Calculated properties

Compound & Space group & Functional & Remark & Net magnetic moment [μB per atom] \\
\hline
Ca₂La₂O(BO₃)₂F₂ & P-62m, #189 & DFT (r2SCAN) & - & 0.00 \\
CsInMo2O8 & P-3 & DFT (r2SCAN) & - & 0.00 \\
Sr-Rh-Pd compound Sr₂Rh₃Pd & R-3m, #166 & DFT-PBEsol & - & 0.00 \\
ReSi₂CN₃ & R3m, #160 & r²SCAN+rVV10 & - & 0.00 \\
CdZnSi₂As₄ & I-4, #82 & r²SCAN+rVV10 & - & 0.00 \\
indium aluminum nitride InAlN₂ & Pna2₁, #33 & DFT (r2SCAN) & - & 0.00 \\
magnesium hafnium nitride MgHf₂N₃ & P-3m1, #164 & r²SCAN+rVV10 & - & 0.00 \\
RhAs & P63/mmc & DFT (r2SCAN) & - & 0.00 \\
barium nickel phosphide BaNi₂P₂ & I4/mmm, #139 & DFT (r2SCAN) & - & 0.00 \\
SrPtAs & P63/mmc & DFT (r2SCAN) & - & 0.00 \\
tetragonal YOCl & P4/nmm & DFT (r2SCAN) & - & 0.00 \\
CaBAsO₅ & P3₁, #144 & DFT (r2SCAN) & - & 0.00 \\
NaGaTe2 & R3m & DFT (r2SCAN) & - & 0.00 \\
rock-salt PbSe & Fm-3m & r²SCAN+rVV10 & - & 0.00 \\
Pa2O3N & P-4m2 & DFT-PBE & - & 0.16 \\
Zr-Ni-In compound Zr₅NiIn₂ & I4/mcm, #140 & r²SCAN+rVV10 & the magnetic order is undecided & 0.00 \\
K₃OBr & C2/m, #12 & DFT (r2SCAN) & - & 0.00 \\
hexagonal Laves phase MgIr₂ & - & DFT (r2SCAN) & - & 0.00 \\
sodium zirconium rhenium hydride NaZrReH₆ & P6₃mc, #186 & DFT (r2SCAN) & - & 0.00 \\
sodium aluminum sulfate (NaAl(SO₄)₂) & P-3, #147 & DFT (r2SCAN) & - & 0.00 \\
cesium neodymium oxide CsNdO₂ & P6₃/mmc, #194 & DFT (r2SCAN) & 4f moments left out & 0.00 \\
Sc3SnC & Pm-3m & r²SCAN+rVV10 & - & 0.00 \\
AgPbBiSe3 & P3m1 & r²SCAN+rVV10 & - & 0.00 \\
BaSrHg4 & Immm & DFT (r2SCAN) & - & 0.00 \\